* DyCrTeO₆ (P3̄1c, trigonal), 300 K: r²SCAN+U frequency below which heat is carried in 100 nm grains (50%) 91 cm-1, frequency below which heat is carried in 100 nm grains (90%) 322 cm-1
* BaNdCuO₂(BO₃) (P4bm, tetragonal), 600 K: r²SCAN frequency below which heat is carried in 100 nm grains (50%) 68 cm-1, frequency below which heat is carried in 100 nm grains (90%) 416 cm-1